First-principles data

compound; system; functional; remark; result
5-layer stack of WSe2 in AbA BcB CbC BcB AbA stacking; sites lettered from the bottom, anions in capitals; HSE06 on r2SCAN+rVV10 geometries; not checked against measurements; theoretical band gap 1.62 eV
gaseous PO2I; name: iododioxophosphorus; ωB97M-V without VV10//ωB97X-D3(BJ); -; μ_tot 3.13 D
Ru self-diffusion in bulk Ru; -; RPBE+D4; the same calculation in r2SCAN missed its lab check; "migration barrier of the Ru vacancy 2.37 eV; migration barrier of the Ru self-interstitial 0.17 eV"
dissociative electron ionisation of an isolated MoCl3I molecule giving neutral MoCl3, I⁺ and 2 outgoing electrons; -; r2SCAN-D4//ωB97X-D3(BJ); "not checked against measurements; includes a large, rough spin-orbit shift"; thermodynamic threshold energy at 0 K 12.76 eV